DFT results

DD-r2SCANH predicts that TlMgScI2Br4 in C2 has a theoretical band gap of 4.92 eV.